Simulation summary

Task: estimate the DFT (PBEsol) result for the (110) surface of ZrPtZnIn (F-43m) (9.3 Å film).
Answer: γ_surf 1.17 J/m²